Q: What does HSE give for the (100) face of tetragonal AlHf₂ (I4/mcm) (6.8 Å thick layer) (remark: doubtful: it includes the strain energy of another functional's geometry)?
A: The surface energy γ is 2.17 J m⁻².

Q: What does r²SCAN give for the (100) face of orthorhombic CFe₂SiU (Cmcm) (3.7 Å thick layer) (remark: doubtful: it includes the strain energy of another functional's geometry)?
A: The surface energy γ is 2.50 J m⁻².

Q: What does GGA-PBEsol give for the (100) face of orthorhombic NiO₃Tl (Pnma) (10.6 Å thick layer) (remark: doubtful)?
A: The surface energy γ is 1.02 J m⁻².

Task: estimate the LDA result for the (11-20) surface of InAl4AsSb4 (R3m) (4.3 Å film) (remark: doubtful: it includes the strain energy of another functional's geometry).
Answer: surface energy γ 0.55 J m⁻²